Calculated properties

## ordered W<sub>0.5</sub>Mo<sub>0.5</sub>Se<sub>2</sub> in No. 187
r²SCAN results
E<sub>f</sub>: -0.67 eV/atom

## ordered Mg<sub>0.5</sub>Zn<sub>0.5</sub>CuGe in No. 129
r²SCAN results
E<sub>f</sub>: -0.09 eV/atom

## MoMnRh2 in Pmma
r²SCAN results
E<sub>f</sub>: -0.29 eV/atom

## sodium lead hydride Na<sub>5</sub>PbH in No. 12
r²SCAN results
E<sub>f</sub>: -0.18 eV/atom

## Ba<sub>3</sub>Mg<sub>4</sub>Cu<sub>11</sub> intermetallic in No. 164
r²SCAN results
E<sub>f</sub>: -0.07 eV/atom

## Cs<sub>2</sub>NaBiCl<sub>6</sub> (cesium sodium bismuth chloride) in No. 225
r²SCAN results
E<sub>f</sub>: -1.88 eV/atom

## Zr(SO4)2 in Pnma, no spin
r²SCAN results
E<sub>f</sub>: -2.04 eV/atom
lab value: Zr(SO4)2 (Pnma): formation enthalpy -2217.1 kJ/mol (298 K)

## Cs<sub>2</sub>TiF<sub>6</sub> (caesium hexafluorotitanate) in No. 225
r²SCAN+rVV10 results
E<sub>f</sub>: -3.58 eV/atom

## lead bismuth arsenide PbBiAs in No. 156
r²SCAN+rVV10 results
E<sub>f</sub>: -0.05 eV/atom

## cesium nickel antimonide CsNi<sub>2</sub>Sb<sub>2</sub> in No. 12
r²SCAN results
E<sub>f</sub>: -0.32 eV/atom

## Ba3InSb3 in C2/m
BEEF-vdW results
E<sub>f</sub>: -0.89 eV/atom

## TlBiS<sub>2</sub> (thallium bismuth sulfide) in No. 160
r²SCAN results
E<sub>f</sub>: -0.48 eV/atom

## BaBe<sub>2</sub>P<sub>2</sub>O<sub>8</sub> in No. 15
r²SCAN results
E<sub>f</sub>: -2.93 eV/atom

## lithium manganese fluoride LiMnF<sub>4</sub> in No. 14
r²SCAN+U results
E<sub>f</sub>: -2.94 eV/atom

## rubidium zinc tin sulfide Rb<sub>2</sub>ZnSnS<sub>4</sub> in No. 82
GGA-PBEsol results
E<sub>f</sub>: -0.89 eV/atom

## RhIr3Al4 in P4/mmm
r²SCAN results
E<sub>f</sub>: -1.07 eV/atom

## Fe<sub>2</sub>Be<sub>3</sub>Zn intermetallic in No. 166
GGA-PBE results
E<sub>f</sub>: -0.09 eV/atom

## TlI<sub>3</sub> (thallium(I) triiodide) in No. 166
r²SCAN+rVV10 results
E<sub>f</sub>: -0.27 eV/atom

## uranium zirconium carbide UZr<sub>3</sub>C<sub>4</sub> in No. 139
r²SCAN results
E<sub>f</sub>: -0.82 eV/atom

## samarium hafnium nitride SmHfN<sub>2</sub> in No. 166
r²SCAN results
E<sub>f</sub>: -1.89 eV/atom

## LiCaPb in P-6m2
r²SCAN results
E<sub>f</sub>: -0.58 eV/atom

## niobium ruthenium phosphide NbRuP in No. 62
r²SCAN results
E<sub>f</sub>: -0.93 eV/atom

## AlLiP<sub>2</sub>S<sub>6</sub> in No. 43
r²SCAN results
E<sub>f</sub>: -0.76 eV/atom

## LuYHg2 in Fm-3m
GGA-PBE results
E<sub>f</sub>: -0.49 eV/atom